Simulation summary

Q: What does r²SCAN give for a (10-10) film of YbZnPb (about 8 Å thick)?
A: The vacuum work function is 4.2 eV.

Q: What does HSEsol give for AgHg2InS4(010) (Cm, No. 8) (10.3 Å thin film)?
A: The calculated electronic band gap is 1.7 eV.